Computed values

Calculations on Cl on C's site in 3C-SiC [F-43m] (charge +3, no free-carrier scattering) with PBEsol (partly with r²SCAN force constants) + T-matrix and Boltzmann transport (remark: the same calculation in r2SCAN missed its lab check on dopants that give free carriers; the defect's scattering is probably a little low; may not be converged in the phonon mesh; from a small supercell, whose images affect the defect strongly) yield a phonon thermal conductivity at 300 K and a defect density of 1 × 10¹⁷ cm⁻³ of 482 W/m·K, a κph (T = 300 K, n_def = 1 × 10¹⁸ cm⁻³) of 471 W/m·K, a lattice thermal conductivity at 300 K for a defect concentration of 1 × 10¹⁹ cm⁻³ of 400 W/m·K, a κL at 300 K with 1 × 10²⁰ defects/cm³ of 236 W/m·K and a lattice thermal conductivity κL (300 K, 1e21 defects/cm³) of 110 W/m·K.